Calculated properties

Within DFT (PBEsol), AuScBaSe3 [P2_1/m] is found to have an energy of formation of -1.42 eV/atom.
ordered Ba0.5Sr0.5CaZnN2 [Amm2] was studied in HSE06 hybrid DFT, where its energy of formation equals -0.49 eV/atom.
Within SG4, Pd3NbMg2 [P4/mmm] (remark: doubtful: it includes the strain energy of another functional's geometry) is found to have an energy of formation of -0.54 eV/atom.
SnRb2Br2Cl4 [I4/mmm] was studied in DFT-LDA, where its energy of formation equals -1.64 eV/atom.